r²SCAN+rVV10 run on a free-standing (111) film of 5 cation layers cut from cubic P-43m HfO2, at -1.5% biaxial strain, bare, held to its symmetry (remark: not checked against measurements; keeps its phase only while its symmetry is held) finished: avg. cation Bader charge, cation layer no. 1 from positive polar face = 2.68 e, avg. cation Bader charge, cation layer no. 2 from positive polar face = 2.69 e, avg. cation Bader charge, cation layer no. 3 from positive polar face = 2.68 e, avg. cation Bader charge, cation layer no. 4 from positive polar face = 2.68 e, avg. cation Bader charge, cation layer no. 5 from positive polar face = 2.67 e
r²SCAN+rVV10 run on isolated slab with 5 metal-atom layers built from bulk ferroelectric Pca21 Hf0.5Zr0.5O2 in the (111) orientation, P_s along c, interleaved Hf and Zr atomic layers, each surface carrying 3 H2O and the positive one donating 1 H⁺ to the negative one, counts per 45 Å² cell (remark: not checked against measurements) finished: avg. cation Bader charge, cation layer no. 1 from positive polar face = 2.67 e, avg. cation Bader charge, cation layer no. 2 from positive polar face = 2.67 e, avg. cation Bader charge, cation layer no. 3 from positive polar face = 2.67 e, avg. cation Bader charge, cation layer no. 4 from positive polar face = 2.67 e, avg. cation Bader charge, cation layer no. 5 from positive polar face = 2.67 e
r²SCAN+rVV10 run on isolated slab with 8 metal-atom layers built from bulk ferroelectric Pca21 ZrO2 in the (011) orientation, polar axis c, with 1 × (O added as a peroxide) on each face per 38 Å² cell, faces named by its polarization as cut (remark: not checked against measurements; the film left that phase as it relaxed, and what it became depends on the search) finished: avg. cation Bader charge, cation layer no. 1 from positive polar face = 2.62 e, avg. cation Bader charge, cation layer no. 2 from positive polar face = 2.66 e, avg. cation Bader charge, cation layer no. 3 from positive polar face = 2.66 e, avg. cation Bader charge, cation layer no. 4 from positive polar face = 2.67 e, avg. cation Bader charge, cation layer no. 5 from positive polar face = 2.67 e, avg. cation Bader charge, cation layer no. 6 from positive polar face = 2.66 e
r²SCAN+rVV10 run on a free-standing (101) film of 4 cation layers cut from anatase (I41/amd) TiO2, in-plane lattice relaxed, with areas as cut, bare (remark: not checked against measurements) finished: mean Bader charge of the cations in cation layer 1, counted inward from the surface and averaged over the two faces = 2.30 e, mean Bader charge of the cations in cation layer 2, counted inward from the surface and averaged over the two faces = 2.35 e
r²SCAN+rVV10 run on substrate-free alpha-Al2O3 film (R-3c corundum) with (0001) orientation and 8 layers of cations, indexed using lattice constants 4.8 × 4.8 × 13.0 Å, O-to-N exchange, 1 × (3 O out, 2 N in) per face per lateral cell of 20 Å² (remark: not checked against measurements; it may have no barrier to the lower form; only metastable) finished: ⟨q_Bader⟩ of cations in cation layer 1 (numbered from the higher-E_vac side) = 2.44 e, ⟨q_Bader⟩ of cations in cation layer 2 (numbered from the higher-E_vac side) = 2.47 e, ⟨q_Bader⟩ of cations in cation layer 3 (numbered from the higher-E_vac side) = 2.51 e, ⟨q_Bader⟩ of cations in cation layer 4 (numbered from the higher-E_vac side) = 2.52 e, ⟨q_Bader⟩ of cations in cation layer 5 (numbered from the higher-E_vac side) = 2.52 e, ⟨q_Bader⟩ of cations in cation layer 6 (numbered from the higher-E_vac side) = 2.50 e
r²SCAN+rVV10 run on (10-10)-cut slab of B4 (wurtzite, P63mc) ZnO with 6 cationic layers and vacuum on both sides, 2×1 cell, with 1 × (3 O replaced by 2 N) on each face per 34 Å² cell (remark: not checked against measurements) finished: mean Bader charge of the cations in cation layer 1, counted inward from the surface and averaged over the two faces = 1.05 e, mean Bader charge of the cations in cation layer 2, counted inward from the surface and averaged over the two faces = 1.24 e, mean Bader charge of the cations in cation layer 3, counted inward from the surface and averaged over the two faces = 1.27 e
r²SCAN+rVV10 run on isolated AlN(110) slab of 7 cation planes built from the B1 (Fm-3m) phase, without adsorbed species (remark: not checked against measurements) finished: mean Bader charge of the cations in cation layer 1, counted inward from the surface and averaged over the two faces = 2.29 e, mean Bader charge of the cations in cation layer 2, counted inward from the surface and averaged over the two faces = 2.46 e, mean Bader charge of the cations in cation layer 3, counted inward from the surface and averaged over the two faces = 2.47 e, mean Bader charge of the cations in cation layer 4, counted inward from the surface and averaged over the two faces = 2.47 e